Q: What does PBEsol on r2SCAN geometries give for the (111) CTB in boron nitride in F4̄3m, #216 (a rotation twin)?
A: The electron potential energy discontinuity at the fault, positive if higher on the cation-face side is 0.039 eV.

Task: estimate the LAK on r2SCAN geometries result for a Zn atom (bonded to 4 O; 2.46 Å from the defect) at interstitial H (charge -1; as H on metal; nearest metals Zn at 1.7 Å, In at 1.8 Å, Zn at 2.5 Å, In at 2.8 Å and Zn at 3.3 Å) in amorphous InZnO_x (In/Zn = 1/1) (remark: such values missed their lab check; a learned potential made the glass; usually not the lowest form at this charge; the sign means little, as η is near 1).
Answer: ⁶⁷Zn C_Q -18.8 MHz

Q: What does DFT-r2SCAN give for B substituting for Si at the metastable form of the coincidence interface of tetragonal MoSi2(110) with O-terminated α-quartz SiO2(0001) (substituting on the most open Si site, one solute atom per 1.59 nm², matched at 9:7 surface cells, rotated by 19°, SiO2 strained by 4.4% and 4%) (remark: not checked against measurements; an idealized interface, with no sites tried inside the SiO2; the partner has distorted; the clean interface may be only metastable; the host has moments that may be an artifact)?
A: The ΔE_seg from a substitutional site in bulk MoSi₂ (negative = attractive) is -0.31 eV.

Task: estimate the r2SCAN+rVV10 result for a free-standing (010) film of 6 cation layers cut from monoclinic (P21/c) HfO2 (with 4 H2O taken up on each face per 26 Å² cell) (remark: not checked against measurements).
Answer: percent change in the distance between cation planes 1 and 2 with respect to the bulk (counting inward from each surface and averaging the two) 0.3 %, percent change in the distance between cation planes 2 and 3 with respect to the bulk (counting inward from each surface and averaging the two) 0.1 % and percent change in the distance between cation planes 3 and 4 with respect to the bulk (counting inward from each surface and averaging the two) 0.0 %